DFT results

Calculations on AlSr/a-HfO2 with r2SCAN with HSE06 band edges (remark: a learned potential made the glass; doubtful) yield a hole Schottky barrier of 4.569 eV.
With r2SCAN with HSE06 band edges, we obtain for crystalline HfNbN2/a-HfO2, interfacial oxygen 4.5 nm⁻² (remark: a learned potential made the glass; doubtful) a hole Schottky barrier of 3.445 eV.
With r2SCAN with HSE06 band edges, we obtain for Sn3Al on amorphous HfO2 (remark: a learned potential made the glass; doubtful) a hole Schottky barrier of 4.051 eV.
With r2SCAN with HSE06 band edges, we obtain for SbSi3/a-HfO2 (remark: a learned potential made the glass; doubtful) a hole Schottky barrier of 4.10 eV.
Calculations on a-Hf0.9La0.1O1.67N0.19 on a GaN substrate with r2SCAN with hybrid band edges (remark: a learned potential made the glass) yield a valence-edge offset (hole barrier) of 0.39 eV.
Calculations on crystalline Ir3Rh/a-Al2O3, interfacial oxygen 4.5 nm⁻² with r2SCAN with HSE06 band edges (remark: a learned potential made the glass; doubtful) yield a hole Schottky barrier of 2.441 eV.
With r2SCAN with HSE06 band edges, we obtain for crystalline HfTaN2/a-Al2O3, interfacial oxygen 7 nm⁻² (remark: a learned potential made the glass; doubtful) a hole Schottky barrier of 3.358 eV.
Calculations on largely disordered Zr3Ni/a-Al2O3, interfacial oxygen 2 nm⁻² with r2SCAN with HSE06 band edges (remark: a learned potential made the glass; doubtful) yield a hole Schottky barrier of 4.929 eV.
Calculations on crystalline Ta3ZrC4 on amorphous ZrO2 with 7 O/nm² between them with r2SCAN with HSE06 band edges (remark: a learned potential made the glass; doubtful) yield a hole Schottky barrier of 4.11 eV.
Calculations on largely disordered Sr3Mo/a-Al2O3, interfacial oxygen 4.5 nm⁻² with r2SCAN with HSE06 band edges (remark: a learned potential made the glass; doubtful) yield a hole Schottky barrier of 5.362 eV.
With r2SCAN with HSE06 band edges, we obtain for crystalline MoScN2 on amorphous Al2O3 with 2 O/nm² between them (remark: a learned potential made the glass; doubtful) a hole Schottky barrier of 3.451 eV.
With r2SCAN with hybrid band edges, we obtain for a-La0.5Y0.5O0.91N0.39 on a GaN substrate (remark: a learned potential made the glass) a valence-edge offset (hole barrier) of -0.515 eV.
With r2SCAN with HSE06 band edges, we obtain for Co3Cd/a-ZrO2 (remark: a learned potential made the glass; doubtful) a hole Schottky barrier of 3.883 eV.
Calculations on crystalline Nb3Ta/a-ZrO2 with r2SCAN with HSE06 band edges (remark: a learned potential made the glass; doubtful) yield a hole Schottky barrier of 4.098 eV.
Calculations on P-6m2 MoP(10-10) on I-43d Bi4Ge3O12(100) with r2SCAN+rVV10 with HSE06 band edges (remark: this method failed a lab check: a barrier's change between two metals on one substrate) yield a hole Schottky barrier of 2.71 eV.
Calculations on BeW/a-ZrO2 with r2SCAN with HSE06 band edges (remark: a learned potential made the glass; doubtful) yield a hole Schottky barrier of 3.998 eV.
Calculations on crystalline Nb/a-HfSiO4, interfacial oxygen 7 nm⁻² with r2SCAN with HSE06 band edges (remark: a learned potential made the glass; doubtful) yield a hole Schottky barrier of 4.473 eV.
With r2SCAN with hybrid band edges, we obtain for a-Al0.6Zr0.4O1.03N0.44 on a GaN substrate (remark: a learned potential made the glass) a valence-edge offset (hole barrier) of 0.345 eV.
With r2SCAN with HSE06 band edges, we obtain for largely disordered Ba3Nb/a-HfO2, interfacial oxygen 4.5 nm⁻² (remark: a learned potential made the glass; doubtful) a hole Schottky barrier of 4.734 eV.
Calculations on Ti3Be/a-ZrO2 with r2SCAN with HSE06 band edges (remark: a learned potential made the glass; doubtful) yield a hole Schottky barrier of 4.141 eV.
With r2SCAN with dielectric-dependent hybrid r2SCAN band edges, we obtain for a-SiO2 on a 4H-SiC (11-20) substrate (remark: a learned potential made the glass; this method missed its lab check) a valence-edge offset (hole barrier) of 3.89 eV and a barrier from the valence band of 4H-SiC to the conduction band of SiO2 of 5.78 eV. As measured, the interface of SiO2 with SiC (4H) has a valence band offset of 2.9 eV (SiC's edge is the higher, (0001) face, internal photoemission).
Calculations on MgPt/a-ZrO2 with r2SCAN with HSE06 band edges (remark: a learned potential made the glass; doubtful) yield a hole Schottky barrier of 4.027 eV.
With r2SCAN with hybrid band edges, we obtain for a-B0.7Sc0.3O1.5 on a 4H-SiC substrate (remark: a learned potential made the glass) a valence-edge offset (hole barrier) of 3.293 eV.
Calculations on Pt3Si/a-Al2O3 with r2SCAN with HSE06 band edges (remark: a learned potential made the glass; doubtful) yield a hole Schottky barrier of 3.316 eV.
Calculations on Ni3Co/a-SiO2 with r2SCAN with HSE06 band edges (remark: a learned potential made the glass; doubtful) yield a hole Schottky barrier of 4.836 eV.
Calculations on CuRe/a-ZrO2 with r2SCAN with HSE06 band edges (remark: a learned potential made the glass; doubtful) yield a hole Schottky barrier of 3.744 eV.
Calculations on Ni3Ti/a-HfO2 with r2SCAN with HSE06 band edges (remark: a learned potential made the glass; doubtful) yield a hole Schottky barrier of 3.781 eV.
Calculations on a-Ga0.9Be0.1O1.45 on a GaN substrate with r2SCAN with hybrid band edges (remark: a learned potential made the glass) yield a valence-edge offset (hole barrier) of 1.019 eV.
With r2SCAN with HSE06 band edges, we obtain for crystalline Pt3Nb/a-ZrO2, interfacial oxygen 2 nm⁻² (remark: a learned potential made the glass; doubtful) a hole Schottky barrier of 3.011 eV.
Calculations on Tc3Nb/a-Al2O3 with r2SCAN with HSE06 band edges (remark: a learned potential made the glass; doubtful) yield a hole Schottky barrier of 4.311 eV.
Calculations on AgTc/a-HfO2 with r2SCAN with HSE06 band edges (remark: a learned potential made the glass; doubtful) yield a hole Schottky barrier of 3.851 eV.
Calculations on a-Zn0.7Al0.3O1.15 on a GaN substrate with r2SCAN with hybrid band edges (remark: a learned potential made the glass) yield a valence-edge offset (hole barrier) of 0.919 eV.